compound, case, functional, remark, result
amorphous InGaZnO4, "O atom (bonded to 2 Ga and 1 Zn; 3.66 Å from the defect) at interstitial H (charge +1; as a hydroxyl; nearest metals Zn at 2.5 Å, Zn at 2.5 Å, In at 2.6 Å, Zn at 2.7 Å and Ga at 3.1 Å)", DFT (r2SCAN), such values missed their lab check; a learned potential made the glass; includes a lasting rearrangement of the glass, ¹⁷O quadrupole coupling constant (C_Q) 5.17 MHz; η (EFG) 0.10
HfF4 on an amorphous SiO2 surface with an Si-CH3 density of 4.1 nm⁻², "coverage 0.69 per nm², intact", r2SCAN+rVV10, "one small patch, and a learned potential made the glass", deformation energy of the surface 0.27 eV; molecular deformation energy on adsorption 0.75 eV; interaction energy between the deformed adsorbate and the deformed surface -2.03 eV; dispersion component of the adsorption energy from the nonlocal correlation functional -0.31 eV; ΔZPVE upon adsorption 0.02 eV; highest normal-mode wavenumber of the adsorbate in the harmonic approximation 657 1/cm